DFT results

gaseous HfCl(OEt), name: chloro(ethoxo)hafnium | ωB97M-V//ωB97X-D3(BJ) (remark: the spin-orbit correction may lower a closed shell slightly too much) | change in the cation's energy on relaxing from the neutral's geometry -0.51 eV | change in the anion's energy on relaxing from the neutral's geometry -0.16 eV
gaseous TaCl3, name: tantalum trichloride | ωB97M-V//ωB97X-D3(BJ) (remark: a ground state's spin is unsure; spin-contaminated) | change in the cation's energy on relaxing from the neutral's geometry -0.14 eV | change in the anion's energy on relaxing from the neutral's geometry -0.31 eV
gaseous InMeBr2, name: dibromo(methyl)indium | ωB97M-V//ωB97X-D3(BJ) | change in the cation's energy on relaxing from the neutral's geometry -0.78 eV | change in the anion's energy on relaxing from the neutral's geometry -1.38 eV
gaseous SiF(NH2)2, name: diamidofluorosilicon | ωB97M-V//ωB97X-D3(BJ) | change in the cation's energy on relaxing from the neutral's geometry -1.70 eV | change in the anion's energy on relaxing from the neutral's geometry -0.63 eV
gaseous InMe2(vinyl), name: dimethyl(vinyl)indium | ωB97M-V//ωB97X-D3(BJ) | change in the cation's energy on relaxing from the neutral's geometry -0.99 eV
gaseous WCl5(C2H4), name: pentachloro(ethylene)tungsten | ωB97M-V//ωB97X-D3(BJ) | change in the cation's energy on relaxing from the neutral's geometry -0.20 eV | change in the anion's energy on relaxing from the neutral's geometry -0.30 eV
gaseous Rh(CO)(PF3), name: carbonyl(trifluorophosphine)rhodium | ωB97M-V//ωB97X-D3(BJ) (remark: spin-contaminated) | change in the cation's energy on relaxing from the neutral's geometry -0.58 eV
gaseous FeOCl, name: chlorooxoiron | ωB97M-V//ωB97X-D3(BJ) (remark: a ground state's spin is unsure; spin-contaminated) | change in the cation's energy on relaxing from the neutral's geometry -0.47 eV
gaseous CFBr2I, name: dibromofluoroiodomethane | ωB97M-V//ωB97X-D3(BJ) | change in the cation's energy on relaxing from the neutral's geometry -0.24 eV | change in the anion's energy on relaxing from the neutral's geometry -0.95 eV
gaseous Rh(CO)(PH3), name: carbonyl(phosphine)rhodium | ωB97M-V//ωB97X-D3(BJ) (remark: a ground state's spin is unsure) | change in the cation's energy on relaxing from the neutral's geometry -0.31 eV
gaseous InCl2I, name: dichloroiodoindium | ωB97M-V//ωB97X-D3(BJ) | change in the cation's energy on relaxing from the neutral's geometry -0.50 eV | change in the anion's energy on relaxing from the neutral's geometry -1.30 eV
gaseous IrCp(CO)(PH3), name: carbonyl(cyclopentadienyl)(phosphine)iridium | ωB97M-V//ωB97X-D3(BJ) | change in the cation's energy on relaxing from the neutral's geometry -0.32 eV